Calculated properties

| Formula | System | Method | Remark | Result |
|---|---|---|---|---|
| gaseous Fe(CO)2 | name: dicarbonyliron | r²SCAN-D4//ωB97X-D3(BJ) | not checked against measurements | vertical ionization energy 6.66 eV |
| gaseous SnEt | name: ethyltin | B2GP-PLYP-D3(BJ)//ωB97X-D3(BJ) | not checked against measurements | vertical ionization energy 6.67 eV; adiabatic ionization energy 6.65 eV; vertical electron affinity 0.85 eV; adiabatic electron affinity 0.89 eV; anion vertical detachment energy 0.91 eV |
| gaseous acnac | name: the neutral radical of the 4-methylamino-3-penten-2-onato ligand | ωB97M-V//ωB97X-D3(BJ) | not checked against measurements | vertical ionization energy 8.64 eV; adiabatic ionization energy (the cation is rearranged) 6.00 eV; vertical electron affinity 1.83 eV; anion vertical detachment energy 2.55 eV |
| gaseous Zr(NH2) | name: amidozirconium | CCSD(T)//ωB97X-D3(BJ) | not checked against measurements; a ground state's spin is unsure | vertical ionization energy 6.24 eV; adiabatic ionization energy 6.23 eV; adiabatic electron affinity 0.45 eV |
| gaseous SiH(OMe) | name: hydrido(methoxo)silicon | PBE0-D3(BJ)//ωB97X-D3(BJ) | not checked against measurements | vertical ionization energy 8.85 eV; adiabatic ionization energy 8.29 eV; vertical electron affinity 0.32 eV; adiabatic electron affinity 0.51 eV; anion vertical detachment energy 0.65 eV |
| gaseous SnMe(OH)3 | name: trihydroxo(methyl)tin | CCSD(T)//ωB97X-D3(BJ) | not checked against measurements | vertical ionization energy 10.91 eV; adiabatic ionization energy 10.04 eV; adiabatic electron affinity 0.40 eV; anion vertical detachment energy 2.00 eV |
| gaseous WF5(SH) | name: pentafluoro(sulfanyl)tungsten | r²SCAN-D4//ωB97X-D3(BJ) | not checked against measurements | vertical ionization energy 10.87 eV; adiabatic ionization energy 9.94 eV; vertical electron affinity 2.43 eV; adiabatic electron affinity 2.91 eV; anion vertical detachment energy 3.30 eV |
| gaseous Sn(NH2)4 | name: tetraamidotin | CCSD(T)//ωB97X-D3(BJ) | not checked against measurements | vertical ionization energy 9.22 eV; adiabatic ionization energy 8.48 eV; adiabatic electron affinity 0.04 eV; anion vertical detachment energy 1.35 eV |
| gaseous AlFBr2 | name: dibromofluoroaluminium | CCSD(T)//ωB97X-D3(BJ) | - | vertical ionization energy 11.33 eV; adiabatic ionization energy 10.88 eV |
| gaseous GaMe2(SiH3) | name: dimethyl(silyl)gallium | ωB97M-V//ωB97X-D3(BJ) | not checked against measurements | vertical ionization energy 9.11 eV; adiabatic ionization energy 8.23 eV; adiabatic electron affinity 0.35 eV; anion vertical detachment energy 1.06 eV |
| gaseous AlF(OH) | name: fluoro(hydroxo)aluminium | r²SCAN-D4//ωB97X-D3(BJ) | not checked against measurements | vertical ionization energy 8.93 eV; adiabatic ionization energy 8.08 eV; vertical electron affinity 1.22 eV; adiabatic electron affinity 1.47 eV; anion vertical detachment energy 1.74 eV |
| gaseous TeEtF | name: ethylfluorotellurium | ωB97M-V//ωB97X-D3(BJ) | not checked against measurements | vertical ionization energy 8.39 eV; adiabatic ionization energy 8.33 eV; vertical electron affinity 0.20 eV; adiabatic electron affinity 0.97 eV; anion vertical detachment energy 1.87 eV |
| gaseous RuF(OH) | name: fluoro(hydroxo)ruthenium | ωB97M-V//ωB97X-D3(BJ) | not checked against measurements | vertical ionization energy 9.77 eV; vertical electron affinity 1.64 eV; adiabatic electron affinity 1.78 eV; anion vertical detachment energy 1.89 eV |
| gaseous Hf(OH)3 | name: trihydroxohafnium | CCSD(T)//ωB97X-D3(BJ) | not checked against measurements | vertical ionization energy 6.62 eV; adiabatic ionization energy 6.45 eV; vertical electron affinity 0.42 eV; adiabatic electron affinity 0.54 eV; anion vertical detachment energy 1.21 eV |
| gaseous InMeI | name: iodo(methyl)indium | CCSD(T)//ωB97X-D3(BJ) | not checked against measurements | vertical ionization energy 7.49 eV; adiabatic ionization energy 6.67 eV; adiabatic electron affinity 2.30 eV |
| gaseous InMe(NH2) | name: amido(methyl)indium | PBE0-D3(BJ)//ωB97X-D3(BJ) | not checked against measurements | vertical ionization energy 7.32 eV; adiabatic ionization energy 6.21 eV; vertical electron affinity 0.97 eV |
| gaseous SeMe | name: methylselenium | PBE0-D3(BJ)//ωB97X-D3(BJ) | not checked against measurements | vertical ionization energy 8.83 eV; adiabatic ionization energy 8.81 eV; vertical electron affinity 1.62 eV; adiabatic electron affinity 1.63 eV; anion vertical detachment energy 1.68 eV |
| gaseous AsH2(OSiMe3) | name: (trimethylsiloxy)arsine | ωB97M-V//ωB97X-D3(BJ) | not checked against measurements | vertical ionization energy 9.76 eV; adiabatic ionization energy 8.80 eV; adiabatic electron affinity 0.01 eV; anion vertical detachment energy 1.97 eV |
| gaseous WOCl4 | name: tetrachlorooxotungsten | CCSD(T)//ωB97X-D3(BJ) | not checked against measurements | vertical ionization energy 11.04 eV; adiabatic ionization energy 10.40 eV; vertical electron affinity 3.46 eV; adiabatic electron affinity 3.71 eV; anion vertical detachment energy 3.87 eV |
| gaseous ReF2 | name: rhenium difluoride | r²SCAN-D4//ωB97X-D3(BJ) | not checked against measurements | vertical ionization energy 9.73 eV; adiabatic ionization energy 8.97 eV; vertical electron affinity 1.61 eV; adiabatic electron affinity 1.63 eV; anion vertical detachment energy 1.73 eV |
| gaseous SiH3(OCH2CF3) | name: (2,2,2-trifluoroethoxy)silane | PBE0-D3(BJ)//ωB97X-D3(BJ) | not checked against measurements | vertical ionization energy 10.83 eV; adiabatic ionization energy (the cation is in loosely held pieces) 10.31 eV |
| gaseous AlH(OEt) | name: ethoxohydridoaluminium | PBE0-D3(BJ)//ωB97X-D3(BJ) | not checked against measurements | vertical ionization energy 7.72 eV; adiabatic ionization energy 6.87 eV; vertical electron affinity 0.69 eV; adiabatic electron affinity 1.07 eV; anion vertical detachment energy 1.41 eV |
| gaseous TaCl(NMe2) | name: chloro(dimethylamido)tantalum | CCSD(T)//ωB97X-D3(BJ) | not checked against measurements; a ground state's spin is unsure | vertical ionization energy 6.82 eV; adiabatic ionization energy 6.69 eV; vertical electron affinity 0.62 eV; adiabatic electron affinity 0.77 eV; anion vertical detachment energy 1.17 eV |
| gaseous LaBr3 | name: lanthanum tribromide | r²SCAN-D4//ωB97X-D3(BJ) | - | vertical ionization energy 9.69 eV |
| gaseous TaF4(NHMe) | name: tetrafluoro(methylamido)tantalum | B2GP-PLYP-D3(BJ)//ωB97X-D3(BJ) | not checked against measurements | vertical ionization energy 10.44 eV; adiabatic ionization energy 9.33 eV; vertical electron affinity 0.16 eV; adiabatic electron affinity 0.67 eV; anion vertical detachment energy 1.32 eV |
| gaseous SnPhCl3 | name: trichloro(phenyl)tin | PBE0-D3(BJ)//ωB97X-D3(BJ) | not checked against measurements | vertical ionization energy 9.75 eV; adiabatic ionization energy 9.42 eV; vertical electron affinity 0.47 eV; adiabatic electron affinity 1.90 eV; anion vertical detachment energy 3.27 eV |
| gaseous GaMe2(OPh) | name: dimethyl(phenoxo)gallium | B2GP-PLYP-D3(BJ)//ωB97X-D3(BJ) | not checked against measurements | vertical ionization energy 8.09 eV; adiabatic ionization energy 7.62 eV; adiabatic electron affinity 0.40 eV; anion vertical detachment energy 1.47 eV |
| gaseous AlCl2(hfac) | name: dichloro(hexafluoroacetylacetonato)aluminium | PBE0-D3(BJ)//ωB97X-D3(BJ) | not checked against measurements | vertical ionization energy 10.58 eV; adiabatic ionization energy 10.34 eV; vertical electron affinity 2.38 eV; adiabatic electron affinity 2.94 eV; anion vertical detachment energy 3.45 eV |
| gaseous CoCp(NH3) | name: ammine(cyclopentadienyl)cobalt | r²SCAN-D4//ωB97X-D3(BJ) | not checked against measurements | vertical ionization energy 5.82 eV; adiabatic ionization energy 5.83 eV |
| gaseous Ti(NEtMe)4 | name: tetrakis(ethylmethylamido)titanium | PBE0-D3(BJ)//ωB97X-D3(BJ) | not checked against measurements | vertical ionization energy 6.94 eV; adiabatic ionization energy 6.51 eV; adiabatic electron affinity 0.40 eV; anion vertical detachment energy 0.91 eV |
| gaseous GaMe2(CF3) | name: dimethyl(trifluoromethyl)gallium | PBE0-D3(BJ)//ωB97X-D3(BJ) | - | vertical ionization energy 10.11 eV |
| gaseous ZrCl3(OEt) | name: trichloro(ethoxo)zirconium | PBE0-D3(BJ)//ωB97X-D3(BJ) | not checked against measurements | vertical ionization energy 10.69 eV; adiabatic ionization energy 10.08 eV; vertical electron affinity 0.27 eV; adiabatic electron affinity 0.96 eV; anion vertical detachment energy 1.87 eV |